cubic diamond (carbon), substitutional W impurity; HSE06 hybrid DFT; d_NN(W–C) at q = +2: 1.81 Å; tungsten displacement from the lattice site in the +2 charge state: 0.54 Å; d_NN(W–C) at q = +1: 1.84 Å; tungsten displacement from the lattice site in the +1 charge state: 0.08 Å; d_NN(W–C) at q = 0: 1.85 Å; tungsten displacement from the lattice site in the 0 charge state: 0.03 Å